Calculations on the vapor-phase ligand metathesis of ZrH3Cl with AlH3 giving ZrH4 and AlH2Cl with ωB97X-D3(BJ) yield a newly formed Zr–H bond distance in product 1 of 1.85 Å, a Mayer bond index for the Zr-H bond formed in the first product of 0.96, a partial atomic charge (Hirshfeld) on Zr in product 1 of 0.73 e, a d(Al–Cl) of the new bond in the second product of 2.10 Å, a second-product Mayer bond order for the newly created Al–Cl bond of 1.18 and a Hirshfeld charge on Al in the second product of 0.52 e.